DFT results

When B2 La1 Os2 [Fddd] is calculated with DFT-PBEsol, the calculated electronic band gap is 0.00 eV.